Calculated properties

* T-YTaO4 in I41/a: mBEEF mean electron mass 2.03 electron masses
* orthorhombic Au1 Cs1 S1 Se1 in #26, superlattice with a 2 + 2 repeat: MACE-MPA-0 (machine-learned potential) energy of formation -0.6 eV per atom
* tetragonal Eu1 H1 Li1 Te1 in #129: HSE06 computed band gap 1.1 eV
* tetragonal Ca1 Ge2 Ni1 Sn1 in #107: TM (remark: doubtful: it includes the strain energy of another functional's geometry) energy of formation -0.4 eV per atom
* tetragonal Au2 Ba2 Cd1 Mg4 Zn1 in #99, superlattice with a 1 + 1 repeat: PBEsol density of states within about 0.4 eV of the Fermi level 0.635 states/eV per atom
* hexagonal C2 Hf1 Zr1 in #194: LAK density of states within about 0.4 eV of the Fermi level 0.159 states/eV per atom
* trigonal Ag2 Cd2 La1 P4 Sc1 in #156, superlattice with a 1 + 1 repeat: PBEsol0 computed band gap 1.7 eV
* trigonal Ca1 H6 Mg1 Sr1 in #156, superlattice with a 1 + 1 repeat: RPA@r2SCAN energy of formation -0.5 eV per atom
* rhombohedral Br1 Ca1 Se1 Tl1 in #160: r2SCAN+rVV10 energy of formation -1.7 eV per atom
* orthorhombic Ir1 Nb1 Si1 in #62: PBEsol density of states within about 0.4 eV of the Fermi level 0.392 states/eV per atom
* ZrPt in Cmcm: SG4 density of states within about 0.4 eV of the Fermi level 0.527 states/eV per atom
* MnRhCoGa in F-43m: LDA longitudinal speed of sound in a polycrystal 6.037 km/s, transverse speed of sound in a polycrystal 3.082 km/s, elastic Debye temperature 449.6 K